triclinic Rb4SnSiTe6 (P1) was studied in r2SCAN+rVV10, where its mean Bader basin volume V_Bader of Rb equals 30.9 Å^3, its mean Bader basin volume V_Bader of Sn equals 26.2 Å^3, its mean Bader basin volume V_Bader of Si equals 16.5 Å^3 and its mean Bader basin volume V_Bader of Te equals 54.8 Å^3.
trigonal BaAg2Te2 (P-3m1) was studied in r2SCAN+rVV10, where its mean Bader basin volume V_Bader of Ag equals 24.3 Å^3, its mean Bader basin volume V_Bader of Ba equals 27.9 Å^3 and its mean Bader basin volume V_Bader of Te equals 38.7 Å^3.
Within r2SCAN, cubic Y4MgAu (F-43m) is found to have a mean Bader basin volume V_Bader of Y of 23.9 Å^3, a mean Bader basin volume V_Bader of Mg of 33.6 Å^3 and a mean Bader basin volume V_Bader of Au of 40.0 Å^3.
Within r2SCAN, Mg2Ir5GaB2 (P4/mbm) is found to have a mean Bader basin volume V_Bader of Mg of 5.1 Å^3, a mean Bader basin volume V_Bader of Ir of 19.2 Å^3, a mean Bader basin volume V_Bader of Ga of 10.2 Å^3 and a mean Bader basin volume V_Bader of B of 6.3 Å^3.
Within r2SCAN, hexagonal TcRu (P-6m2) is found to have a mean Bader basin volume V_Bader of Tc of 13.6 Å^3 and a mean Bader basin volume V_Bader of Ru of 14.1 Å^3.
Within r2SCAN, Mg11Ni4In9 (Cmmm) is found to have a mean Bader basin volume V_Bader of Mg of 7.2 Å^3, a mean Bader basin volume V_Bader of Ni of 25.5 Å^3 and a mean Bader basin volume V_Bader of In of 33.2 Å^3.
Within r2SCAN+U, orthorhombic TlFeF3 (Cmmm) is found to have a mean Bader basin volume V_Bader of Tl of 24.8 Å^3, a mean Bader basin volume V_Bader of Fe of 9.4 Å^3 and a mean Bader basin volume V_Bader of F of 13.0 Å^3.
Within r2SCAN, Co2CrGe (P4/mmm) is found to have a mean Bader basin volume V_Bader of Co of 11.6 Å^3, a mean Bader basin volume V_Bader of Cr of 9.9 Å^3 and a mean Bader basin volume V_Bader of Ge of 13.1 Å^3.
monoclinic La4RhPt (C2/c) was studied in r2SCAN, where its mean Bader basin volume V_Bader of La equals 29.7 Å^3, its mean Bader basin volume V_Bader of Rh equals 34.3 Å^3 and its mean Bader basin volume V_Bader of Pt equals 37.2 Å^3.
monoclinic C5H5NO3SZn (P21/c) was studied in r2SCAN+rVV10, where its mean Bader basin volume V_Bader of N equals 13.2 Å^3, its mean Bader basin volume V_Bader of H equals 5.6 Å^3, its mean Bader basin volume V_Bader of Zn equals 11.2 Å^3, its mean Bader basin volume V_Bader of C equals 10.5 Å^3, its mean Bader basin volume V_Bader of O equals 16.3 Å^3 and its mean Bader basin volume V_Bader of S equals 13.5 Å^3.
tetragonal Yb5Sn3 (I4/mcm) was studied in r2SCAN, where its mean Bader basin volume V_Bader of Yb equals 21.3 Å^3 and its mean Bader basin volume V_Bader of Sn equals 43.0 Å^3.
tetragonal CoPdSb (P4/nmm) was studied in r2SCAN, where its mean Bader basin volume V_Bader of Co equals 11.7 Å^3, its mean Bader basin volume V_Bader of Pd equals 17.9 Å^3 and its mean Bader basin volume V_Bader of Sb equals 18.3 Å^3.
Within r2SCAN, orthorhombic Hf3GeN (Cmcm) is found to have a mean Bader basin volume V_Bader of Hf of 15.1 Å^3, a mean Bader basin volume V_Bader of Ge of 23.2 Å^3 and a mean Bader basin volume V_Bader of N of 12.1 Å^3.
Within r2SCAN, Y4MnIn (C2/m) is found to have a mean Bader basin volume V_Bader of Y of 22.4 Å^3, a mean Bader basin volume V_Bader of Mn of 31.0 Å^3 and a mean Bader basin volume V_Bader of In of 47.7 Å^3.
Within r2SCAN, tetragonal Zr3TaPd12 (P4/mmm) is found to have a mean Bader basin volume V_Bader of Zr of 12.5 Å^3, a mean Bader basin volume V_Bader of Ta of 13.4 Å^3 and a mean Bader basin volume V_Bader of Pd of 16.8 Å^3.
Within r2SCAN, triclinic Sn(PO4)(OH) (P-1) is found to have a mean Bader basin volume V_Bader of Sn of 9.5 Å^3, a mean Bader basin volume V_Bader of H of 1.8 Å^3, a mean Bader basin volume V_Bader of P of 2.7 Å^3 and a mean Bader basin volume V_Bader of O of 15.7 Å^3.